DFT results

Formula	Theory	Remark	Adsorption energy from the free atom (negative if bound) [eV]
P monomer on bare TaC(100)	r2SCAN+rVV10	not checked against measurements	-4.291
a single Fe adatom on monolayer 1T-HfS2	r2SCAN+rVV10	this method missed its lab check on metal adatoms	-3.613
one Sn adatom on a single-layer h-BN sheet	rev-vdW-DF2	the same calculation in r2SCAN+rVV10 missed its lab check on metal adatoms	-0.518
one Ta atom adsorbed on the W(110) slab with an applied equibiaxial tensile strain of 1.5%	RPBE	the same calculation in r2SCAN+rVV10 missed its lab check on metal adatoms	-6.863
individual Sb atom on the (111) surface of Rh	RPBE	not checked against measurements	-3.981
one Mn adatom on the Cu(111) surface biaxially compressed by 3%	GGA-PBEsol	the same calculation in r2SCAN+rVV10 missed its lab check on metal adatoms	-2.780
a single Au adatom on V(110)	r2SCAN+rVV10	this method missed its lab check on metal adatoms; the slab's magnetism may be an artefact	-4.516
a single Zr adatom on Ag(111)	r2SCAN+rVV10	this method missed its lab check on metal adatoms	-2.964
single N adatom on monolayer MoSe$_2$	GGA-PBEsol	not checked against measurements; the adatom is metastable, as it's lower once it enters or rearranges the surface	-2.601
a single Ru adatom on two layers of pseudomorphic Mo on Ru(0001)	r2SCAN+rVV10	this method missed its lab check on metal adatoms; a lower site may have been missed; the adatom is partly embedded, or the surface buckles under it; the added element's arrangement is assumed	-5.884
a single Cu adatom on Al(111) under 3% of biaxial tension	GGA-PBEsol	the same calculation in r2SCAN+rVV10 missed its lab check on metal adatoms	-3.298
individual Ir atom on the (100) surface of Fe	r2SCAN+rVV10	this method missed its lab check on metal adatoms	-7.246